Calculated properties

Calculations on MoNbSr2O6 (space group C2/m, monoclinic) with r²SCAN+U shifted to the HSE06 gap yield a refractive index along a* (λ = 589 nm) of 2.76, a real part of the refractive index at 589 nm with the electric field 40° off the b axis of 2.79 and a refractive index at 40° from [001] at a wavelength of 589 nm of 2.90.
With r²SCAN+U shifted to the HSE06 gap, we obtain for Ba3Mo2O2(PO4)4 (space group P-1) a RI at 589 nm (vibration direction 22° from a) of 1.80, a refractive index at 16° from [001] at a wavelength of 589 nm of 1.83 and a real part of the refractive index at 589 nm with the electric field 7° off the b axis of 1.93.
With r²SCAN+U shifted to the HSE06 gap, we obtain for CrVO3 (space group P1) a real part of the refractive index at 589 nm with the electric field 33° off the b axis of 2.43, a refractive index at 46° from [001] at a wavelength of 589 nm of 2.50 and a RI at 589 nm (vibration direction 22° from a) of 2.53.
Calculations on LuKTe2 (space group P63/mmc, hexagonal) with r²SCAN shifted to the HSE06 gap+SOC yield an ordinary refractive index at 589 nm of 2.85 and a refractive index nc at 589 nm of 2.59.
Calculations on K3La3PuO8 (space group R-3m) with r²SCAN shifted to the HSE06 gap yield an ordinary refractive index at 589 nm of 1.86 and a refractive index nc at 589 nm of 1.72.
Calculations on Ca3BiP (space group P21/m) with r²SCAN shifted to the HSE06 gap+SOC yield a refractive index at 589 nm for light polarized along b of 3.22, a RI at 589 nm (vibration direction 8° from a) of 3.53 and a refractive index approximately perpendicular to (001) at a wavelength of 589 nm of 3.81.
With r²SCAN shifted to the HSE06 gap, we obtain for CdLaPO (space group R-3m, rhombohedral) an ordinary refractive index at 589 nm of 2.99 and a refractive index nc at 589 nm of 3.11.
With r²SCAN+U shifted to the HSE06 gap, we obtain for Ag2ZnFeF7 (space group Imma) an index of refraction for a-polarized light (589 nm) of 1.66, a refractive index at 589 nm for light polarized along b of 1.69 and a refractive index nc at 589 nm of 1.69.
Calculations on Ca2YOsO6 (space group P21/c) with r²SCAN shifted to the HSE06 gap yield a RI at 589 nm (vibration direction 22° from a) of 2.20, a refractive index at 589 nm for light polarized along b of 2.22 and a refractive index at 12° from [001] at a wavelength of 589 nm of 2.26.
With r²SCAN+rVV10 shifted to the HSE06 gap, we obtain for C28H16Cu2F8N2O10 (space group P-1, triclinic) a RI at 589 nm (vibration direction 19° from a) of 1.52, a refractive index at 58° from [001] at a wavelength of 589 nm of 1.79 and a real part of the refractive index at 589 nm with the electric field 37° off the b axis of 1.83.
Calculations on Bi2TeS2 (space group R-3m) with r²SCAN shifted to the HSE06 gap+SOC yield an ordinary refractive index at 589 nm of 5.16 and a refractive index nc at 589 nm of 5.34.
With r²SCAN+U shifted to the HSE06 gap, we obtain for AlNiAgF6 (space group P-31c, trigonal) an ordinary refractive index at 589 nm of 1.49 and a refractive index nc at 589 nm of 1.47.
Calculations on MnSr3O5 (space group I4/mcm, tetragonal) with r²SCAN+U shifted to the HSE06 gap yield an ordinary refractive index at 589 nm of 2.03 and a refractive index nc at 589 nm of 2.14.
With r²SCAN shifted to the HSE06 gap, we obtain for GaSiO3 (space group P-31m) an ordinary refractive index at 589 nm of 1.79 and a refractive index nc at 589 nm of 1.84.
Calculations on FrAmCl3 (space group I4/mcm) with r²SCAN+rVV10 shifted to the HSE06 gap yield an ordinary refractive index at 589 nm of 1.97 and a refractive index nc at 589 nm of 2.00.
Calculations on RhBaAsO6 (space group P312, trigonal) with r²SCAN shifted to the HSE06 gap yield an ordinary refractive index at 589 nm of 2.38 and a refractive index nc at 589 nm of 2.32.